First-principles data

| compound | space group | system | method | result |
|---|---|---|---|---|
| CoGa5Tm | P4/mmm, No. 123 | neutral Vac_{Tm} defect, Tm-rich | r2SCAN | formation energy 2.9 eV |
| BaBrHO | Pnma, No. 62 | (101) facet, terminated by Br over H, from the bulk band edges | HSE06 | electron affinity χ 1.2 eV |